First-principles data

Task: estimate the RPA@r²SCAN result for TaVSi2AsP [P4mm].
Answer: formation energy referenced to the P4mm phases of TaVSi<sub>2</sub>As<sub>2</sub> and TaVSi<sub>2</sub>P<sub>2</sub> 29.49 meV atom⁻¹